DFT results

InKCs2Cl4 (space group Cm) was studied in SevenNet-0 (machine-learned potential), where its E_form equals -1.7 eV per atom. Within mBEEF, ZnPt2Sc (space group Fm-3m) is found to have an E_form of -1.0 eV per atom. Within GGA-PBEsol, Zr3WSe8 (space group R-3m) (remark: doubtful: it includes the strain energy of another functional's geometry) is found to have an E_form of -1.0 eV per atom. Within r²SCAN, ordered Hf0.25Zr0.75CoPdIn (space group P-43m) is found to have an E_form of -0.5 eV per atom. Within SevenNet-l3i5 (machine-learned potential), AuBiF6 (space group Fm-3m) is found to have an E_form of -1.7 eV per atom. Within SOGGA11, Sn2CuNi4Sb (space group I4/mmm) is found to have an E_form of 0.1 eV per atom. SnMnAg2S4 (space group I-4) was studied in HSE, where its E_form equals -0.6 eV per atom. Al7NiCu2Ru4 (space group C2/m) was studied in HSE (remark: doubtful: it includes the strain energy of another functional's geometry), where its E_form equals -0.7 eV per atom. MnBa2O4 (space group I4/mmm) was studied in r²SCAN, where its E_form equals -2.7 eV per atom. Within HSE, TaCo (space group Pm-3m) (remark: not the ground state) is found to have an E_form of -0.4 eV per atom. Within HSE, ordered Mg0.25Hg0.5Zn0.25Te (space group I-4) is found to have an E_form of -0.5 eV per atom. Within HSE, BiIn3Ni2 (space group Fmm2) is found to have an E_form of -0.1 eV per atom.